Compound & Symmetry & Theory & Density [g cm⁻³] & Formation energy with respect to competing phases [meV per atom] & Atomization energy per atom [eV per atom] & Density of states at the Fermi level [per eV per atom] \\
\hline
YFeB2 & Pnma & r2SCAN meta-GGA & 5.84 & 52 & 5.70 & 0.27 \\